{"compound": "tuite (Ca3P2O8)", "experiment": "Ca3P2O8 (phase not stated): formation enthalpy = -4119 kJ/mol (298 K)", "method": "SevenNet-l3i5 (machine-learned potential)", "formation energy [eV per atom]": -2.87}
{"compound": "GeFe2O4", "space_group": "Fd-3m", "method": "SCAN", "remark": "doubtful: it includes the strain energy of another functional's geometry", "formation energy [eV per atom]": -1.59}
{"compound": "Nb1 O4 Sc1", "space_group": "No. 7", "method": "PBEsol", "formation energy [eV per atom]": -3.17}
{"compound": "Al3 As1 Ga1 Sb3", "space_group": "No. 6", "method": "PET-MAD-S 1.6 (machine-learned potential)", "formation energy [eV per atom]": -0.30}
{"compound": "GeSi9", "space_group": "I-4m2", "method": "SevenNet-l3i5 (machine-learned potential)", "formation energy [eV per atom]": 0.01}
{"compound": "ordered Sn0.5Ge0.5", "space_group": "No. 166", "method": "PET-OMat-S (machine-learned potential)", "formation energy [eV per atom]": 0.10}
{"compound": "wurtzite AlP", "space_group": "P63mc", "experiment": "AlP (F-43m): formation enthalpy = -166.5 kJ/mol, or -0.8628 eV/atom (single crystal, 298 K)", "method": "LDA", "remark": "doubtful: it includes the strain energy of another functional's geometry", "formation energy [eV per atom]": -0.62}
{"compound": "C2 Mo1 Ta1", "space_group": "No. 44", "method": "vdW-DF2", "remark": "doubtful: it includes the strain energy of another functional's geometry", "formation energy [eV per atom]": -0.16}